First-principles data

| compound | space group | functional | result |
|---|---|---|---|
| Pd6ZnIn5 | Immm | DFT-r2SCAN | d_NN(Pd–Zn) 2.69 Å; d_NN(Pd–In) 2.75 Å |
| LaZn2Ga4 | Cmmm | DFT-r2SCAN | d_NN(Zn–Zn) 2.40 Å; d_NN(Zn–Ga) 2.58 Å; d_NN(La–Ga) 3.26 Å |
| LuCr4Al8 | I4/mmm | DFT-r2SCAN | d_NN(Cr–Cr) 2.59 Å; d_NN(Cr–Al) 2.60 Å; d_NN(Lu–Al) 3.11 Å |
| L10 CoPt | P4/mmm | DFT-r2SCAN | d_NN(Co–Pt) 2.66 Å |
| Pd5InSe2 | I4/mmm | r²SCAN+rVV10 | d_NN(Pd–Se) 2.48 Å; d_NN(Pd–In) 2.82 Å |
| KInGe | P4/nmm | DFT-r2SCAN | d_NN(In–Ge) 2.86 Å; d_NN(K–Ge) 3.46 Å |
| VGe2 | Fddd | DFT-r2SCAN | d_NN(V–Ge) 2.56 Å |
| Sc(SeO3)Br | Pnma | DFT-r2SCAN | d_NN(Se–O) 1.68 Å; d_NN(Sc–O) 2.04 Å; d_NN(Sc–Br) 2.76 Å |
| Y5NiRu4 | P4/mmm | DFT-r2SCAN | d_NN(Y–Ru) 2.89 Å; d_NN(Y–Ni) 2.93 Å |
| ScMoAl | Amm2 | DFT-r2SCAN | d_NN(Mo–Mo) 2.54 Å; d_NN(Mo–Al) 2.60 Å; d_NN(Sc–Al) 3.00 Å |
| Y2CuGaGe2 | Pmm2 | DFT-r2SCAN | d_NN(Cu–Ge) 2.32 Å; d_NN(Ga–Ge) 2.42 Å; d_NN(Y–Ge) 3.05 Å; d_NN(Y–Cu) 3.08 Å |
| ZrTi2AgN | P4/mmm | DFT-r2SCAN | d_NN(Ti–N) 2.07 Å; d_NN(Zr–N) 2.24 Å; d_NN(Zr–Ag) 2.93 Å |
| CaCoRhP2 | I-4m2 | DFT-r2SCAN | d_NN(Co–P) 2.32 Å; d_NN(Rh–P) 2.32 Å; d_NN(Ca–P) 3.04 Å |
| C11H13ClF3N3O4S3 | Cc | r²SCAN+rVV10 | d_NN(H–N) 1.01 Å; d_NN(C–H) 1.08 Å; d_NN(C–N) 1.34 Å; d_NN(C–F) 1.35 Å; d_NN(C–C) 1.37 Å; d_NN(O–S) 1.43 Å |
| Ce3FeAlS7 | P63 | DFT-r2SCAN | d_NN(Al–S) 2.22 Å; d_NN(Fe–S) 2.50 Å; d_NN(Ce–S) 2.86 Å |
| YMg4Zn2 | P4_2/mnm | DFT-r2SCAN | d_NN(Mg–Zn) 2.70 Å; d_NN(Y–Zn) 3.29 Å |